Simulation summary

formula; symmetry; case; method; result
Al4Nb2Y(001) surface; #139; -; r²SCAN; surface energy 1.9 J/m2
FeO5SiV; #15; -; r2SCAN+U; "shear modulus 81 GPa; Young's modulus 215 GPa"
Sr2CdAs2; Cmc21; (130) surface; r2SCAN+rVV10; ionization energy 3.5 eV
AgNi3Pd4; #123; double counting: fixed, bands: pbesol, kelvin: 600; PBEsol+DMFT at 600 K with a fixed double counting; magnetic ions' share of the states at the poorer edge of the gap by DMFT, taken as 0 if there is no gap or a wide band sets it 0.00 %
Ca3Co2O5; Amm2; -; r2SCAN+U; computed least direct gap 2.94 eV
Ti2N2S; P63/mmc; -; r²SCAN; "shear modulus 71 GPa; Young's modulus 189 GPa"
AsGaNi2; #31; -; r2SCAN+rVV10; "density 8.22 g/cm³; cohesive energy 4.32 eV/atom; states at Fermi level 0.312 per eV per atom"
Sr3O2(SO4); P-1; -; r²SCAN; "density 4.26 g/cm³; energy above competing phases 43 meV/atom; cohesive energy 5.14 eV/atom"